Compound, System, Method, Remark, Lowest W–F Wiberg bond index, Largest WBI among the W–F bonds, W–OH Wiberg bond index, W–O(water) Wiberg bond order
aqueous [WF3(OH)2(H2O)]⁻, "octahedral, triplet", ωB97M-V/SMD//B3LYP-D4 with no outer waters, a species may have a lower form, 0.51, 0.53, 0.75, 0.32